Computed values

crystal & case & functional & remark & log10[uptake rate on Ru(0001) / uptake rate on SiO$_{2}$] at 150 °C & log10[uptake rate on Ru(0001) / uptake rate on SiO$_{2}$] at 250 °C \\
\hline
bare Ru(0001) versus amorphous SiO2 with 4.1 OH per nm² & initial uptake of pentakis(dimethylamido)tantalum after the inhibitor bis(dimethylamino)dimethylsilane (100 Pa; a layer with a one-molecule gap in each cell wherever it stays), precursor at 10 Pa & transition-state theory on rev-vdW-DF2//r2SCAN+rVV10 (no better than guessing on published processes) & this method missed its lab check on sticking probabilities; first steps on ideal surfaces, not a film's selectivity; one patch of a glass that a learned potential made; the slab has a lower form; this approach missed its lab check on selectivity; uptake on Ru(0001) may be too high; uptake on SiO2 may be too high & 0.4 & -0.6 \\